We ran r²SCAN on Pb2CdOsO6 (space group P21/c) and found that its cell volume per atom is 13.7 Å³ per atom.

When La8PtAg2 (space group C2/m, monoclinic) is calculated with r²SCAN, the cell volume per atom is 31.2 Å³ per atom.

When C11H11IN2O2 (space group P-1) is calculated with r²SCAN+rVV10, the heat of formation is -0.11 eV per atom.

We ran r²SCAN on Y4NiCu3 (space group Pmm2, orthorhombic) and found that its unscreened intraband plasma energy is 3.64 eV, its minimum Drude plasma frequency over polarization directions is 2.72 eV, its energy of the lowest plasmon mode is 12.44 eV, its plasmonic FOM (−Re ε/Im ε) at 633 nm is 0.45, its solar absorptance αs (opaque) is 38 % and its daylight transmission at 10 nm thickness is 33 %.